DFT results

a V₂AlC(101̄0) (P6₃/mmc)/GeO₂(110) (P4₂/mnm) stack, lattice match 2 was studied in r²SCAN+rVV10 with HSE06 band edges (remark: this method failed a lab check: a barrier's change between two metals on one substrate), where its n-type Schottky barrier height equals 0.0697 eV and its p-type Schottky barrier height equals 3.68 eV.
a Cr₂AlC(0001) (P6₃/mmc)/AlSb(111)A (F4̄3m) stack, lattice match 3 was studied in r²SCAN+rVV10 with HSE06 band edges (remark: this method failed a lab check: a barrier's change between two metals on one substrate), where its n-type Schottky barrier height equals 0.967 eV and its p-type Schottky barrier height equals 0.587 eV.
an YGa₂(0001) (P6/mmm)/MgO(100) (Fm3̄m) stack was studied in r²SCAN+rVV10 with HSE06 band edges (remark: this method failed a lab check: a barrier's change between two metals on one substrate), where its n-type Schottky barrier height equals 1.47 eV and its p-type Schottky barrier height equals 5.22 eV.
a Nb₂GaC(0001) (P6₃/mmc)/CdS(0001)A (P6₃mc) stack was studied in r²SCAN+rVV10 with HSE06 band edges (remark: this method failed a lab check: a barrier's change between two metals on one substrate), where its n-type Schottky barrier height equals 0.287 eV and its p-type Schottky barrier height equals 1.90 eV.
Within r²SCAN+rVV10 with HSE06 band edges, a MgAg(110) (Pm3̄m)/GaSe(0001) (P6̄m2) stack (remark: this method failed a lab check: a barrier's change between two metals on one substrate) is found to have an n-type Schottky barrier height of 0.245 eV and a p-type Schottky barrier height of 1.54 eV.
an YSi₂(101̄0) (P6/mmm)/NaCl(100) (Fm3̄m) stack was studied in r²SCAN+rVV10 with HSE06 band edges (remark: this method failed a lab check: a barrier's change between two metals on one substrate), where its n-type Schottky barrier height equals 3.17 eV and its p-type Schottky barrier height equals 3.51 eV.
a V(110) (Im3̄m)/Gd₃BiO₃(201̄) (C2/m) stack was studied in r²SCAN+rVV10 with HSE06 band edges (remark: this method failed a lab check: a barrier's change between two metals on one substrate; 4f levels left out), where its n-type Schottky barrier height equals 0.919 eV and its p-type Schottky barrier height equals -0.298 eV.
YGe on Ge(001) was studied in r²SCAN with HSE06 band edges, where its n-type Schottky barrier height equals 0.512 eV and its p-type Schottky barrier height equals 0.140 eV.
an Al(100) (Fm3̄m)/Ba₂SnO₄(001) (I4/mmm) stack, lattice match 2 was studied in r²SCAN+rVV10 with HSE06 band edges (remark: this method failed a lab check: a barrier's change between two metals on one substrate), where its n-type Schottky barrier height equals 0.0831 eV and its p-type Schottky barrier height equals 4.34 eV.
Within r²SCAN+rVV10 with HSE06 band edges, a Co₂MnGe(110) (Fm3̄m)/SrTiO₃(100) (Pm3̄m) stack, lattice match 3 (remark: this method failed a lab check: a barrier's change between two metals on one substrate) is found to have an n-type Schottky barrier height of 0.300 eV and a p-type Schottky barrier height of 3.04 eV.
Ir(001) on Sr-ended SrHfO3(101) (orthorhombic perovskite structure) was studied in r²SCAN+rVV10 with HSE06 band edges, where its n-type Schottky barrier height equals 2.61 eV.
Within r²SCAN+rVV10 with HSE06 band edges, an IrO₂(110) contact to single-layer GaS (remark: this method failed a lab check: a barrier's change between two contacts, against spectra) is found to have an n-type Schottky barrier height of 2.10 eV and a p-type Schottky barrier height of 1.17 eV.
monolayer phosphorene on Ca2N was studied in r²SCAN+rVV10 with HSE06 band edges (remark: the sheet didn't stay whole; this method failed a lab check: a barrier's change between two contacts, against spectra), where its n-type Schottky barrier height equals 0.338 eV and its p-type Schottky barrier height equals 1.18 eV.
Within r²SCAN+rVV10 with HSE06 band edges, an Al(100) (Fm3̄m)/BiVO₄(010) (C2/c) stack (remark: this method failed a lab check: a barrier's change between two metals on one substrate) is found to have an n-type Schottky barrier height of 0.215 eV and a p-type Schottky barrier height of 2.92 eV.
a ScPd₃(110) (Pm3̄m)/ZnS(110) (F4̄3m) stack was studied in r²SCAN+rVV10 with HSE06 band edges (remark: this method failed a lab check: a barrier's change between two metals on one substrate), where its n-type Schottky barrier height equals 1.63 eV and its p-type Schottky barrier height equals 1.77 eV.
Within r²SCAN+rVV10 with HSE06 band edges, a HfGe₂(010) (Cmcm)/CdF₂(111) (Fm3̄m) stack, lattice match 3 (remark: this method failed a lab check: a barrier's change between two metals on one substrate) is found to have an n-type Schottky barrier height of 0.135 eV and a p-type Schottky barrier height of 5.09 eV.
Within r²SCAN+rVV10 with HSE06 band edges, a Pt(111) (Fm3̄m)/HfS₂(0001) (P3̄m1) stack (remark: this method failed a lab check: a barrier's change between two metals on one substrate) is found to have an n-type Schottky barrier height of 0.389 eV and a p-type Schottky barrier height of 1.46 eV.
the interface between Ir and In₂AsP(110) was studied in r²SCAN with HSE06 band edges (remark: this method failed a lab check: a barrier's change between two contacts on one III–V crystal; this method failed a lab check: a barrier's change between two nitrides or other such compounds on Si or Ge), where its n-type Schottky barrier height equals -0.272 eV and its p-type Schottky barrier height equals 1.02 eV.
Within r²SCAN+rVV10 with HSE06 band edges, an Ag(111) (Fm3̄m)/Li₃Sb(111) (Fm3̄m) stack, lattice match 4 (remark: this method failed a lab check: a barrier's change between two metals on one substrate) is found to have an n-type Schottky barrier height of 0.644 eV and a p-type Schottky barrier height of 0.385 eV.
Within r²SCAN+rVV10 with HSE06 band edges, a Ti₂AlN(101̄0) (P6₃/mmc)/ZnO(101̄0) (P6₃mc) stack (remark: this method failed a lab check: a barrier's change between two metals on one substrate) is found to have an n-type Schottky barrier height of -0.119 eV and a p-type Schottky barrier height of 2.64 eV.
a Nb₂B₃(010) (Cmcm)/KLaO₂(101̄1) (R3̄m) stack, lattice match 2 was studied in r²SCAN+rVV10 with HSE06 band edges (remark: this method failed a lab check: a barrier's change between two metals on one substrate), where its n-type Schottky barrier height equals 1.50 eV and its p-type Schottky barrier height equals 3.63 eV.
Within r²SCAN with HSE06 band edges, WC on InP(110) (remark: this method failed a lab check: a barrier's change between two contacts on one III–V crystal; this method failed a lab check: a barrier's change between two nitrides or other such compounds on Si or Ge) is found to have an n-type Schottky barrier height of 0.169 eV and a p-type Schottky barrier height of 1.17 eV.
Within r²SCAN with HSE06 band edges, the interface between α-FeSi₂ and ZnS(001) (remark: this method failed a lab check: a barrier's change between two contacts on one III–V crystal; this method failed a lab check: a barrier's change between two nitrides or other such compounds on Si or Ge) is found to have an n-type Schottky barrier height of 1.48 eV and a p-type Schottky barrier height of 1.88 eV.
Within r²SCAN+rVV10 with HSE06 band edges, a Zr₅Ge₃(0001) (P6₃/mcm)/La₂O₃(0001) (P3̄m1) stack (remark: this method failed a lab check: a barrier's change between two metals on one substrate) is found to have an n-type Schottky barrier height of 1.54 eV and a p-type Schottky barrier height of 3.73 eV.
a Pt(111) (Fm3̄m)/MgTiO₃(0001) (R3̄) stack was studied in r²SCAN+rVV10 with HSE06 band edges (remark: this method failed a lab check: a barrier's change between two metals on one substrate), where its n-type Schottky barrier height equals 2.10 eV and its p-type Schottky barrier height equals 3.16 eV.
a TaSb₂(001) (C2/m)/KBr(110) (Fm3̄m) stack was studied in r²SCAN+rVV10 with HSE06 band edges (remark: this method failed a lab check: a barrier's change between two metals on one substrate), where its n-type Schottky barrier height equals 2.99 eV and its p-type Schottky barrier height equals 2.53 eV.
a PdBi₂ contact to single-layer ZrSe₂ was studied in r²SCAN+rVV10 with HSE06 band edges (remark: this method failed a lab check: a barrier's change between two contacts, against spectra), where its n-type Schottky barrier height equals 0.227 eV and its p-type Schottky barrier height equals 0.815 eV.
Within r²SCAN+rVV10 with HSE06 band edges, P63/mmc Hf(10-10) on Pna21 MgSiN2(100) (remark: this method failed a lab check: a barrier's change between two metals on one substrate) is found to have an n-type Schottky barrier height of 2.76 eV and a p-type Schottky barrier height of 2.83 eV.
a Pd₂Si(101̄0) (P6̄2m)/C(110) (Fd3̄m) stack, lattice match 3 was studied in r²SCAN+rVV10 with HSE06 band edges (remark: this method failed a lab check: a barrier's change between two metals on one substrate), where its n-type Schottky barrier height equals 4.29 eV and its p-type Schottky barrier height equals 1.01 eV.
Within r²SCAN+rVV10 with HSE06 band edges, a Pt(001)/BeAl₂O₄(100) stack is found to have an n-type Schottky barrier height of 5.55 eV.
Within r²SCAN+rVV10 with HSE06 band edges, P21/m Ta2Se3(10-1) on Fm-3m CaO(100) (remark: this method failed a lab check: a barrier's change between two metals on one substrate) is found to have an n-type Schottky barrier height of 3.98 eV and a p-type Schottky barrier height of 1.33 eV.
Within r²SCAN+rVV10 with HSE06 band edges, a Ru₄Si₃(001) (Pnma)/SrO(100) (Fm3̄m) stack (remark: this method failed a lab check: a barrier's change between two metals on one substrate) is found to have an n-type Schottky barrier height of 2.01 eV and a p-type Schottky barrier height of 2.76 eV.